crystal  system  functional  remark  mean Born effective charge of Ba along a [e]  mean Born effective charge of Ba along b [e]  mean Born effective charge of Ba along c [e]  mean Born effective charge of La along a [e]  mean Born effective charge of La along b [e]  mean Born effective charge of La along c [e]
8-formula-unit BaTiO3 perovskite supercell with 1 La substituted for Ba and 1 Ga for Ti  single SQS realization in space group R3m, no external stress, a ≤ b ≤ c in the pseudocubic frame  PBEsol on r2SCAN+rVV10 geometries  not checked against measurements  2.81  2.81  2.81  4.29  4.29  4.29